Computed values

| compound | symmetry | case | functional | net moment [μB per atom] |
|---|---|---|---|---|
| trigonal AlMn2O6 | P-31m | (10-10) facet, 4.1 Å thin film | HSE06 | 0.56 |
| PtCo2Mo | - | (100)-oriented film, ≈7 Å thick, Co → Rh substitution at the outermost Co sites | HSE06 | 0.36 |